formula, symmetry, system, method, remark, principal ¹⁷O hyperfine value (smallest in size) [MHz], principal ¹⁷O hyperfine value (middle in size) [MHz], principal ¹⁷O hyperfine value (largest in size) [MHz], core-polarization part of the isotropic ¹⁷O hyperfine coupling [MHz]
alpha-quartz SiO2, P3221, "As on Si's site, charge 0, spin 1/2, about C2 symmetry, nucleus: O with 1 Si at 1.63 Å and 1 As at 1.74 Å, 1.74 Å from the atom with the most spin, mean of 2 alike", DFT-HSE06, this charge is never the stable one, -15.9, -16.2, -38.7, 5.26
HfO2, Pca21, "Al on Hf's site, charge 0, spin 1/2, about C1 symmetry, nucleus: O with 1 Al at 1.98 Å and 2 Hf at 2.04 to 2.15 Å, 2.45 Å from the atom with the most spin", DFT-HSE06, "a lower, rearranged state exists; the electron may be partly the host's own", -2.24, -2.64, -56.1, 15.0